compound & symmetry & case & method & remark & result \\
\hline
orthorhombic perovskite LaInO3 & - & Co_In defect & r2SCAN with HSE06 band edges & - & transition level above valence band (+2/+1) 0.82 eV \\
tetragonal SrHfO3 & - & Nb_Hf defect & r2SCAN with HSE06 band edges & further charges may be stable; The perfect crystal gains by a distortion that a defect or a carrier set off in another calculation, so it is probably unstable at 0 K, and these numbers are for the undistorted form & transition level above valence band (+1/0) 4.48 eV; transition level below conduction band (+1/0) 1.24 eV; transition level above valence band (0/-1) 4.88 eV; transition level below conduction band (0/-1) 0.85 eV; transition level above valence band (-1/-2) 5.39 eV; transition level below conduction band (-1/-2) 0.33 eV \\
R-Nb2O5 & - & W_Nb defect & r2SCAN with HSE06 band edges & further charges may be stable & transition level above valence band (+1/0) 3.19 eV; transition level below conduction band (+1/0) 0.54 eV \\
rock-salt SrO & Fm-3m & La on Sr's site & r2SCAN with HSE06 band edges & further charges may be stable & transition level above valence band (+1/0) 4.77 eV \\
sillenite-type Bi12TiO20 & - & O_i defect & r2SCAN with HSE06 band edges & further charges may be stable & transition level above valence band (+2/0) 1.10 eV \\
monoclinic IrP2 & P21/c, #14 & O_P defect, site 4e at 0.34 0.62 0.13 & HSE & further charges may be stable & transition level above valence band (+1/0) 0.69 eV; transition level below conduction band (+1/0) 0.48 eV; transition level above valence band (0/-1) 0.95 eV; transition level below conduction band (0/-1) 0.22 eV \\
hexagonal GeO2 & - & Ge_i defect & r2SCAN with HSE06 band edges & further charges may be stable & transition level above valence band (+4/+2) 1.49 eV; transition level below conduction band (+4/+2) 3.97 eV \\
orthorhombic CaB4S7 & Pmn21, #31 & B_i defect & r2SCAN with HSE06 band edges & further charges may be stable & transition level above valence band (-1/-3) 3.09 eV; transition level below conduction band (-1/-3) 0.69 eV \\